First-principles data

ZrTi2Si3 in I4/mmm by r2SCAN => mean density of states in a window of roughly ±0.4 eV centred on EF 0.628 states/eV per atom